Crystal  Theory  Remark  Nearest-neighbor N distance at the lowest-energy site [angstrom]  Height above the topmost atom of the clean surface at the most stable adsorption site [angstrom]  Bader charge at the lowest-energy site [e]  Unsigned Hirshfeld spin moment of the adatom in its ground-state adsorption site [μ_B]
lone In ad-atom directly on ZrN(100), with no layer in between  r²SCAN+rVV10  the program warned about an electronic state  2.32  2.16  -0.43  0.00